Compound & Symmetry & System & Theory & Remark & Substitution energy E$_{sub}$ [eV] \\
\hline
CaMg2Ir & Cmcm & In substituting for Mg, 1 in 16 & optB88-vdW & doubtful: it includes the strain energy of another functional's geometry & -0.24 \\